Computed values

r2SCAN predicts that Zn5Ga3 (space group Cmmm) has a CIELAB lightness L* of 94, a redness (a*) of -1, a CIE b* of -2 and a C* of 3.
r2SCAN gives CaZn6Al (space group No. 123) a CIELAB lightness L* of 86, a redness (a*) of 7, a CIE b* of 3 and a C* of 7.
r2SCAN gives Nb2Ru5Ge (space group No. 55) a CIELAB lightness L* of 81, a redness (a*) of -2, a CIE b* of -3 and a C* of 4.
r2SCAN predicts that Ti5CN4 (space group No. 71) has a CIELAB lightness L* of 63, a redness (a*) of 29, a CIE b* of 11 and a C* of 31.